| Formula | Space group | System | Method | Remark | Result | measured |
|---|---|---|---|---|---|---|
| cubic LiCu2Si (110) surface | Fm-3m, #225 | film thickness 6.0 Å | rMS-RPBEl | - | work function 4.1 eV | - |
| rhombohedral Ba2SrV2O8 | R-3m, #166 | - | MS0 | doubtful: it includes the strain energy of another functional's geometry | energy of mixing from Ba3V2O8 and Sr3V2O8 in the R-3m structure 13.76 meV/atom | - |
| cubic magnesium silicide | Fm-3m, #225 | substitutional antimony impurity at the silicon site (Sb_Si), site fraction 1/16 | DFT-HSE06 | - | calculated widest gap near the Fermi level 0.457 eV; calculated gap between filled and empty levels 0.000 eV | undoped Mg2Si (antifluorite, Fm-3m): band gap 0.77 eV (0 K, indirect) |
| cubic Fe2CoGe | F-43m, #216 | substitutional aluminum impurity at the germanium site (Al_Ge), site fraction 1/8 | DFT-r2SCAN | - | lattice constant a 5.693 Å; mean distance from the doped site to its 8 nearest neighbours 2.477 Å; change in volume per atom 0.200 % | - |
| triclinic Ge4Se5O3 | P1, #1 | - | MACE-MPA-0 (machine-learned potential) | - | elastic Debye temperature 202.1 K | - |
| trigonal CsKTeSe | P3m1, #156 | - | DFT-r2SCAN | - | elastic constant C33 17.50 GPa; elastic constant C44 8.45 GPa; Poisson's ratio (Hill average) 0.288; longitudinal speed of sound in a polycrystal 2.503 km/s; transverse speed of sound in a polycrystal 1.365 km/s; elastic Debye temperature 127.6 K | - |
| monoclinic MgZn3SeTe3 | Cm, #8 | neutral magnesium on the zinc site (Mg_Zn) (next to 1 Se and 3 Te), 32-atom simulation cell | DFT-HSE06 | - | calculated widest gap near the Fermi level 1.983 eV; calculated gap between filled and empty levels 1.983 eV | - |
| chalcopyrite copper aluminum diselenide | I-42d, #122 | substitutional palladium impurity at the copper site (Pd_Cu), site fraction 1/16 | RS-DDH | doubtful | calculated widest gap near the Fermi level 1.294 eV; calculated gap between filled and empty levels 1.294 eV | undoped CuAlSe2 (chalcopyrite, I-42d): band gap 2.7 eV (298 K) |
| rhombohedral LaAg8Te6 | R-3, #148 | substitutional gold impurity at the silver site (Au_Ag) (7-fold site), site fraction 1/16 | PET-MAD-S 1.6 (machine-learned potential) | - | substitution energy 0.2 eV | - |
| cubic MnFe2Si | Fm-3m, #225 | substitutional chromium impurity at the manganese site (Cr_Mn), site fraction 1/8 | DFT-PBEsol | - | lattice constant a 5.520 Å; mean distance from the doped site to its 8 nearest neighbours 2.371 Å; change in volume per atom 0.036 % | - |
| 15R-zinc sulfide | - | substitutional tellurium impurity at the sulfur site (Te_S) (site 1 of 5), site fraction 1/15 | DFT-r2SCAN | - | lattice constant a 3.841 Å; lattice constant c 47.23 Å; mean distance from the doped site to its 4 nearest neighbours 2.570 Å; change in volume per atom 2.705 % | - |
| YAu2GaAl | P4/nmm | neutral Ga vacancy, 30-atom cell, from the pure elements | AM05 | doubtful: it includes the strain energy of another functional's geometry | formation energy 1.6 eV | - |
| tetragonal Ti2Ir (100) surface | I4/mmm, #139 | film thickness 4.6 Å | DFT-r2SCAN | - | surface energy 2.9 J/m² | - |
| K2NiF4-type dicalcium silicate (100) surface | I4/mmm, #139 | film thickness 8.9 Å | r²SCAN+D3(BJ) | - | electron affinity 1.2 eV | - |
| hexagonal KZnAs | P-6m2, #187 | substitutional phosphorus impurity at the arsenic site (P_As), site fraction 1/12 | DFT-r2SCAN | - | substitution energy 0.1 eV | - |
| orthorhombic Y4CuSn8 | Pmm2, #25 | - | DFT-r2SCAN | doubtful | density of states within about 0.4 eV of the Fermi level 0.344 states/eV per atom | - |
| trigonal Pt7Ni2 | P-31m, #162 | - | DFT-PBEsol | - | lowest optical phonon at the zone centre (negative if imaginary) 67.31 cm⁻¹ | - |
| HfV2SnS8 | Pm | sheet, 2 layers | HISS | - | ionization energy 6.9 eV | - |
| rhombohedral CrMn3Te8 | R-3m, #166 | 2D sheet, N = 2 layers | DFT-HSE06 | - | magnetic moment 1.0 μB per atom | - |
| tetragonal SrAg2Te2 (100) surface | I4/mmm, #139 | film thickness 6.3 Å | DFT-HSE06 | doubtful: it includes the strain energy of another functional's geometry | surface energy 0.7 J/m² | - |
| tetragonal Pt2NiCu5 | P-4m2, #115 | - | DFT-r2SCAN | - | formation energy -0.1 eV per atom | - |
| Sr2Ca2Bi2S | I4/mmm | - | DFT-HSE06 | - | calculated band gap 1.2 eV | - |
| tetragonal SrCuF4 | I4/mcm, #140 | substitutional lithium impurity at the copper site (Li_Cu), site fraction 1/4 | DFT-r2SCAN | doubtful | net spin moment of the cell 2 μB | - |
| monoclinic BaTiS4 | C2/c, #15 | - | DFT-r2SCAN | doubtful | hole mass (harmonic mean over directions) 1.144 m_e | - |
| tetragonal Zr6C2N (101) surface | P42/mnm, #136 | film thickness 9.5 Å | BEEF-vdW | - | work function 3.4 eV | - |
| monoclinic Li3TaNb2Co3Al3 | Cc, #9 | - | PET-OMat-S (machine-learned potential) | - | bulk modulus 122 GPa | - |
| CoNi2AgAl4 | P4/mmm | neutral Al-on-Co antisite, 32-atom cell | DFT-PBEsol | - | density of states within about 0.4 eV of the Fermi level 0.386 states/eV per atom; net spin moment of the cell 0.000 μB; largest spin moment on one atom 0.000 μB | - |
| monoclinic iodine | P2/c, #13 | neutral vacancy (V_I) (site 2 of 2), pure-element reservoirs, 32-atom supercell | HISS | doubtful: it includes the strain energy of another functional's geometry | formation energy 1.5 eV | - |
| monoclinic Hg2TeBr3 | P21/c, #14 | substitutional indium impurity at the mercury site (In_Hg) (4-fold site), 6.25% In doping | PBEsol+D3 | - | net spin moment of the cell 1 μB; largest spin moment on one atom 0.179 μB | - |
| Ce2Si7 | Cmmm | - | DFT-PBEsol | - | density of states within about 0.2 eV of the Fermi level 0.841 states/eV per atom | - |
| trigonal CsKCd2Sb2 | P-3m1, #164 | - | r²SCAN+SOC | - | formation energy -0.5 eV per atom | - |
| tetragonal La5NS4 (100) surface | I4/mmm, #139 | film thickness 8.1 Å | r²SCAN+SOC | doubtful: it includes the strain energy of another functional's geometry | surface energy 0.9 J/m² | - |